{"formula": "PtNi5", "sg": "P-6m2, #187", "case": "(0001) biaxial strain, ε∥ = +1.5%, ε⊥ = 0", "xc": "r2SCAN meta-GGA", "net spin moment [μ_B/atom]": 0.69}
{"formula": "LiTlGeF6", "sg": "P312, #149", "xc": "LC-ωPBE", "elastic constant C33 [GPa]": 45.07, "elastic constant C44 [GPa]": 10.05, "polycrystalline Poisson's ratio ν (Hill average)": 0.313, "polycrystalline P-wave velocity [km s⁻¹]": 3.057, "polycrystalline transverse sound velocity [km s⁻¹]": 1.595, "Debye temperature (elastic) [K]": 210.5}
{"formula": "MoAl", "sg": "Cmmm, #65", "xc": "DFT-LDA", "formation energy from the elements [eV atom⁻¹]": -0.13}
{"formula": "CuHg2GaSe4", "sg": "I-4", "xc": "PET-OMAD-S (machine-learned potential)", "V/N [Å³/atom]": 24.8}